DFT results

K2SrCdSb2 in P-4m2 by MS2 -> electron effective mass 0.12 m_e
CoMn in P3m1 by PBEsol -> orbital moment of the most magnetic element 0.042 μB